First-principles data

crystal  space group  method  density [g/cm³]  energy above competing phases [meV/atom]  cohesive energy [eV/atom]  states at Fermi level [per eV per atom]
Hf4NiIr intermetallic  I422, tetragonal  DFT-r2SCAN  14.30  44  6.78  1.25